Crystal & Space group & Case & Functional & net spin magnetisation per cell [μ_B] & Highest spin moment of any atom [μ_B] \\
\hline
Zn$_4$HgS$_2$Te$_3$ & R3m & neutral Te antisite on the Hg site, calculated in a cell of 40 atoms & rMS-RPBEl & 2 & 0.480 \\